Within r2SCAN+D4, tetradymite-type Sb$_{2}$Te$_{2}$Se is found to have a density of 6.13 g/cm³ and an energy above competing phases of -12 meV/atom.

Within r2SCAN+U, double perovskite MoNiBa$_{2}$O$_{6}$ is found to have a density of 6.64 g/cm³ and an energy above competing phases of -23 meV/atom.

Ga$_{2}$Ti$_{6}$O (P$\bar{3}$m1) was studied in r²SCAN, where its density equals 5.57 g/cm³, its energy above competing phases equals 9 meV/atom, its cohesive energy equals 5.04 eV/atom and its states at Fermi level equals 0.70 per eV per atom.

Within r²SCAN, Cd$_{3}$Te$_{2}$S (Cc) is found to have a density of 5.47 g/cm³, an energy above competing phases of 20 meV/atom and a cohesive energy of 2.41 eV/atom.

BeTe (F-43m) was studied in r²SCAN, where its density equals 5.01 g/cm³, its energy above competing phases equals -465 meV/atom and its cohesive energy equals 3.50 eV/atom. Measurements on BeTe (F-43m) find a density of 5.09 g/cm³ (zincblende, calculated (X-ray) density) and a cohesive energy of 661 kJ/mol (heats of formation).

B1 vanadium monocarbide was studied in r²SCAN, where its density equals 5.87 g/cm³, its energy above competing phases equals 72 meV/atom, its cohesive energy equals 6.68 eV/atom and its states at Fermi level equals 0.54 per eV per atom. In the lab, it shows a density of 5.77 g/cm³ (specific gravity) and a cohesive energy of 338 kcal/mol.

Within r²SCAN, Ba3Sn2O7 (I4/mmm) is found to have a density of 6.81 g/cm³, an energy above competing phases of -1 meV/atom and a cohesive energy of 5.26 eV/atom.

MnCo3Ge2 (P-3m1) was studied in r²SCAN, where its density equals 8.91 g/cm³, its energy above competing phases equals 30 meV/atom, its cohesive energy equals 4.38 eV/atom and its states at Fermi level equals 0.28 per eV per atom.

Within r²SCAN, Ca3AlSi3 (Imm2) is found to have a density of 2.36 g/cm³, an energy above competing phases of 23 meV/atom, a cohesive energy of 3.93 eV/atom and a states at Fermi level of 0.42 per eV per atom.

Within r²SCAN, Li2ScZn4 (I4/mmm) is found to have a density of 4.98 g/cm³, an energy above competing phases of 31 meV/atom, a cohesive energy of 2.13 eV/atom and a states at Fermi level of 0.36 per eV per atom.

Within r²SCAN, Ga2Si2O7 (C2/m) is found to have a density of 4.47 g/cm³, an energy above competing phases of 60 meV/atom and a cohesive energy of 5.71 eV/atom.

Al$_{5}$Mg$_{3}$ (P$\bar{3}$m1) (no spin) was studied in r²SCAN, where its density equals 2.37 g/cm³, its cohesive energy equals 2.85 eV/atom and its states at Fermi level equals 0.367 per eV per atom.

Within r²SCAN, Ta$_{3}$ZrC$_{4}$ (Pm$\bar{3}$m) is found to have a density of 12.29 g/cm³, an energy above competing phases of 25 meV/atom, a cohesive energy of 8.27 eV/atom and a states at Fermi level of 0.28 per eV per atom.

Within r2SCAN+rVV10, VB (Pnma) is found to have a density of 5.72 g/cm³, an energy above competing phases of 9 meV/atom, a cohesive energy of 6.52 eV/atom and a states at Fermi level of 0.24 per eV per atom. As measured, VB (Cmcm) has a density of 5.62 g/cm³ (X-ray density).

LaTaN3 (P21/c) was studied in r²SCAN, where its density equals 8.79 g/cm³, its energy above competing phases equals 59 meV/atom and its cohesive energy equals 6.62 eV/atom.

Ga$_{2}$Ca$_{2}$Se$_{2}$S$_{3}$ (Pbca) was studied in r²SCAN, where its density equals 3.53 g/cm³, its energy above competing phases equals 111 meV/atom and its cohesive energy equals 4.05 eV/atom.

Hf$_{5}$Sb$_{4}$ (I4/m) was studied in r²SCAN, where its density equals 9.97 g/cm³, its energy above competing phases equals 99 meV/atom, its cohesive energy equals 5.16 eV/atom and its states at Fermi level equals 0.88 per eV per atom.

Within r²SCAN, VAcO$_{3}$ (Pm$\bar{3}$m) is found to have a density of 8.71 g/cm³, an energy above competing phases of 7 meV/atom, a cohesive energy of 6.63 eV/atom and a states at Fermi level of 0.21 per eV per atom.

BaZnO$_{2}$ (barium zincate) (P3$_{1}$21) was studied in r²SCAN, where its density equals 5.80 g/cm³, its energy above competing phases equals -11 meV/atom and its cohesive energy equals 4.56 eV/atom.

FeMn$_{4}$Ge$_{3}$ (P$\bar{3}$1m) was studied in r²SCAN, where its density equals 7.39 g/cm³, its energy above competing phases equals -6 meV/atom, its cohesive energy equals 3.83 eV/atom and its states at Fermi level equals 0.38 per eV per atom.

Be2Si2AsP3 (C2) was studied in r²SCAN, where its density equals 2.92 g/cm³, its energy above competing phases equals 4 meV/atom and its cohesive energy equals 4.16 eV/atom.

KOCN (potassium cyanate) (Ima2) was studied in r²SCAN, where its density equals 2.11 g/cm³, its energy above competing phases equals 53 meV/atom and its cohesive energy equals 5.11 eV/atom.

Ni$_{2}$MgO$_{3}$ (Immm) was studied in r2SCAN+rVV10, where its density equals 5.82 g/cm³, its energy above competing phases equals 9 meV/atom and its cohesive energy equals 5.19 eV/atom.

Within r²SCAN, AlLa$_{3}$O$_{6}$ (Cmc2$_{1}$) is found to have a density of 5.76 g/cm³, an energy above competing phases of 23 meV/atom and a cohesive energy of 6.87 eV/atom.